Within transition-state theory on ωB97M-V//PBE0-D3(BJ), the gas-phase reaction Te(OEt)2 + H2O → Te(OH)(OEt) + EtOH (remark: not checked against measurements; the barrier from the reactants' complex may be much higher) is found to have a base-10 logarithm of the per-molecule reaction rate in s⁻¹ at 200 °C and p(co-reactant) = 100 Pa of -4.1, a base-10 logarithm of the per-molecule reaction rate in s⁻¹ at 300 °C and p(co-reactant) = 100 Pa of -3.0 and a base-10 logarithm of the per-molecule reaction rate in s⁻¹ at 400 °C and p(co-reactant) = 100 Pa of -2.2.

Within transition-state theory on ωB97M(2)//ωB97M-V, the gas-phase reaction AlMeCl2 + H2O → AlMeCl(OH) + HCl (remark: not checked against measurements; the saddle lies below the separated products; the reactants first form a complex; the barrier from the reactants' complex may be much higher) is found to have a base-10 logarithm of the per-molecule reaction rate in s⁻¹ at 200 °C and p(co-reactant) = 100 Pa of 3.0, a base-10 logarithm of the per-molecule reaction rate in s⁻¹ at 300 °C and p(co-reactant) = 100 Pa of 2.9 and a base-10 logarithm of the per-molecule reaction rate in s⁻¹ at 400 °C and p(co-reactant) = 100 Pa of 2.9.

the gas-phase reaction SiPh(OMe)3 + H2O → SiPh(OH)(OMe)2 + MeOH was studied in transition-state theory on CCSD(T)//PBE0-D3(BJ) (remark: not checked against measurements; the barrier from the reactants' complex may be much higher), where its base-10 logarithm of the per-molecule reaction rate in s⁻¹ at 200 °C and p(co-reactant) = 100 Pa equals -9.9, its base-10 logarithm of the per-molecule reaction rate in s⁻¹ at 300 °C and p(co-reactant) = 100 Pa equals -8.0 and its base-10 logarithm of the per-molecule reaction rate in s⁻¹ at 400 °C and p(co-reactant) = 100 Pa equals -6.5.

the gas-phase reaction WMe6 + NH3 → WMe5(NH2) + CH4 was studied in transition-state theory on r2SCAN-D4//PBE0-D3(BJ) (remark: not checked against measurements; the barrier from the reactants' complex may be much higher), where its base-10 logarithm of the per-molecule reaction rate in s⁻¹ at 200 °C and p(co-reactant) = 100 Pa equals -4.8, its base-10 logarithm of the per-molecule reaction rate in s⁻¹ at 300 °C and p(co-reactant) = 100 Pa equals -3.6 and its base-10 logarithm of the per-molecule reaction rate in s⁻¹ at 400 °C and p(co-reactant) = 100 Pa equals -2.8.

the gas-phase reaction ScEt3 + NH3 → ScEt2(NH2) + C2H6 was studied in transition-state theory on CCSD(T)//PBE0-D3(BJ) (remark: not checked against measurements; the reactants first form a complex; the barrier from the reactants' complex may be much higher), where its base-10 logarithm of the per-molecule reaction rate in s⁻¹ at 300 °C and p(co-reactant) = 100 Pa equals 6.4 and its base-10 logarithm of the per-molecule reaction rate in s⁻¹ at 400 °C and p(co-reactant) = 100 Pa equals 5.9.

the gas-phase reaction Al(NEt2)3 + H2O → Al(NEt2)2(OH) + HNEt2 was studied in transition-state theory on PBE0-D3(BJ) (remark: not checked against measurements; the saddle lies below the separated products; the reactants first form a complex; the barrier from the reactants' complex may be much higher), where its base-10 logarithm of the per-molecule reaction rate in s⁻¹ at 400 °C and p(co-reactant) = 100 Pa equals 6.2.

Within transition-state theory on ωB97M-V//PBE0-D3(BJ), the gas-phase reaction GaCp3 + H2O → GaCp2(OH) + CpH (remark: not checked against measurements; the barrier from the reactants' complex may be much higher) is found to have a base-10 logarithm of the per-molecule reaction rate in s⁻¹ at 200 °C and p(co-reactant) = 100 Pa of 0.4, a base-10 logarithm of the per-molecule reaction rate in s⁻¹ at 300 °C and p(co-reactant) = 100 Pa of 0.6 and a base-10 logarithm of the per-molecule reaction rate in s⁻¹ at 400 °C and p(co-reactant) = 100 Pa of 0.9.

the gas-phase reaction VCp2 + NH3 → VCp(NH2) + CpH was studied in transition-state theory on ωB97M-V//PBE0-D3(BJ) (remark: not checked against measurements; the saddle lies below the separated products; the barrier from the reactants' complex may be much higher), where its base-10 logarithm of the per-molecule reaction rate in s⁻¹ at 200 °C and p(co-reactant) = 100 Pa equals -14.6, its base-10 logarithm of the per-molecule reaction rate in s⁻¹ at 300 °C and p(co-reactant) = 100 Pa equals -11.3 and its base-10 logarithm of the per-molecule reaction rate in s⁻¹ at 400 °C and p(co-reactant) = 100 Pa equals -9.1.